Formula, System, Theory, Remark, Bond length C-O [Å], Bond length C-Mo [Å], Bond length C-Ni (to the surface) [Å], Height above the adsorbate-free surface's top heavy atom [Å]
"NiSi(010) (clean surface, Pnma indexing, b = shortest axis)", "C atom (bonded to O and Mo, and to Ni of the surface) of intact adsorbed Mo(CO)6, adsorbed at a surface density of 0.89 × 10¹⁴ per cm²", r2SCAN+rVV10, "the thin slab distorts; the surface is metastable, as it has a lower form; at best metastable, as a reacted form is lower; a bond of the surface opens", 1.26, 2.13, 1.84, 1.5